Ir3Sn (space group Pm-3m) | DFT-LDA (remark: doubtful: it includes the strain energy of another functional's geometry) | formation energy per atom 0.08 eV/atom
GdYRu2Pd2 (space group Pmma), 2 + 2 superlattice | PET-OMat-S (machine-learned potential) | formation energy per atom -0.50 eV/atom
Cd2Nb4TiZr (space group Pmmm), superlattice with 2/2 periodicity | SevenNet-l3i5 (machine-learned potential) | formation energy per atom 0.07 eV/atom
A15 PtV3 | DFT (r2SCAN) | formation energy per atom -0.49 eV/atom